Simulation summary

Q: What does HSE06 hybrid DFT give for neutral germanium on the calcium site in Ca₂Pd₄Ge₃Si (#115) (30-atom host supercell)?
A: The density of states within about 0.4 eV of the Fermi energy is 0.355 states/eV per atom.

Task: estimate the HSEsol result for an isolated sheet of PtTeSe₄ (#2) (thickness of 2 layers).
Answer: conduction band minimum below the vacuum level 4.70 eV